Simulation summary

| Crystal | Case | Theory | Remark | Log10 of the net rate per site in s⁻¹, ignoring competing reactions (150 °C) | Log10 of the net rate per site in s⁻¹, ignoring competing reactions (250 °C) | Log10 of the net rate per site in s⁻¹, ignoring competing reactions (350 °C) |
|---|---|---|---|---|---|---|
| amorphous SiO2 surface with an OH density of 4.1 nm⁻² | reaction O-H* + InMe3 → O-InMe2* + CH4 (InMe3 = trimethylindium) at a full inhibitor layer of (dimethylamino)trimethylsilane (bound by SiMe3(NMe2) + H* → SiC3H9* + C2H7N; 2.8 per nm²), less one molecule per cell,, surface cell area 1.45 nm², p = 10 Pa | transition-state theory on r2SCAN+rVV10 | not checked against measurements; one patch of a glass that a learned potential made; the slab has a lower form; with estimated vibrations | -1.2 | -1.3 | -1.4 |
| amorphous Si3N4 with 4.3 NH2 and 4.3 NH per nm² | reaction [C2H3O2]* + Ru(EtCp)(dmpd) → dmpd* + [C2H3O2]Ru(EtCp) (Ru(EtCp)(dmpd) = (2,4-dimethylpentadienyl)(ethylcyclopentadienyl)ruthenium) at a full inhibitor layer of acetic acid (bound by AcOH + NH2* → C2H3O2* + NH3; 4.3 per nm²), less one molecule per cell,, 1.16 nm² cell, gas at 10 Pa | transition-state theory on ωB97M-V//r2SCAN+rVV10 | not checked against measurements; from a constrained structure, not a true saddle; its edge-sharing tetrahedra may be unusually reactive; one patch of a glass that a learned potential made; the final products' energy is unknown; the slab has a lower form; with estimated vibrations | -46.9 | -38.1 | -32.1 |
| amorphous Al2O3 with 7.2 OH per nm² | reaction [C11H19O2]* + Mo(CO)6 → [C11H19O2]Mo(CO)5* + CO at a full inhibitor layer of 2,2,6,6-tetramethyl-3,5-heptanedione (enol) (bound by Hthd + OH* → C11H19O2* + H2O; 1.8 per nm²), 1.11 nm² cell, gas at 10 Pa | transition-state theory on ωB97M-V//r2SCAN+rVV10 | not checked against measurements; one patch of a glass that a learned potential made; the slab has a lower form; with estimated vibrations | -18.8 | -15.3 | -12.9 |
| bare Ru(0001) surface | reaction HfCp(NMe2)3 → C11H22HfN3* + H* (by C-H scission; HfCp(NMe2)3 = (cyclopentadienyl)tris(dimethylamido)hafnium) at a full inhibitor layer of acetylacetone (enol) (bound by Hacac → C5H7O2* + ½ H2; 2.5 per nm²), less one molecule per cell,, surface cell area 1.57 nm², p = 10 Pa | transition-state theory on optB88-vdW//r2SCAN+rVV10 | not checked against measurements; assumes that the H is carried off; with estimated vibrations | 0.7 | -0.7 | -1.7 |